{"formula": "cubic Pd7Mn", "sg": "#225", "xc": "r²SCAN", "density [g/cm3]": 11.13, "E_coh per atom [eV atom⁻¹]": 4.19, "DOS at EF [per eV per atom]": 1.096}
{"formula": "K2Mn3S4", "sg": "Ibam", "xc": "r²SCAN", "formation energy from the elements [eV atom⁻¹]": -1.20}
{"formula": "cubic ZnRh2Zr", "sg": "#225", "xc": "r²SCAN", "magnetic moment per atom [μB/atom]": 0.00}
{"formula": "cubic perovskite MgKBr3", "xc": "r²SCAN", "theoretical bandgap [eV]": 3.60}
{"formula": "Cs2AgWBr6", "sg": "Fm-3m", "xc": "HSE06", "theoretical bandgap [eV]": 1.98}
{"formula": "orthorhombic InBaLiP2", "sg": "#26", "xc": "PBE", "formation energy from the elements [eV atom⁻¹]": -0.74}
{"formula": "TbCo2Ge2", "sg": "I4/mmm", "xc": "PBE", "remark": "4f moments left out", "magnetic moment per atom [μB/atom]": 0.00}
{"formula": "monoclinic Al3Tl2K2F13", "sg": "#11", "xc": "r²SCAN+rVV10", "rigidity modulus [GPa]": 18, "elastic modulus (E) [GPa]": 46}
{"formula": "tetragonal Fe5SiB2", "sg": "#140", "xc": "r²SCAN", "density [g/cm3]": 6.91, "energy relative to competing phases [meV/atom]": -3, "E_coh per atom [eV atom⁻¹]": 5.31, "DOS at EF [per eV per atom]": 0.52}
{"formula": "hexagonal FeLiCl3", "sg": "#194", "xc": "PBE", "formation energy from the elements [eV atom⁻¹]": -1.08}
{"formula": "Rb2PtBr5", "sg": "I4/mmm", "xc": "r²SCAN", "magnetic moment per atom [μB/atom]": 0.00}
{"formula": "trigonal U2La2O9", "sg": "#164", "xc": "the learned potential PET-OMATPES, at its own relaxed structure and not DFT's", "MLIP-relaxed volume [Å3/atom]": 15.32, "formation energy from a machine learning potential at its own optimized geometries [eV atom⁻¹]": -3.309, "machine-learned force field energy above the hull of competing phases at MLFF-optimised geometries [meV/atom]": 254}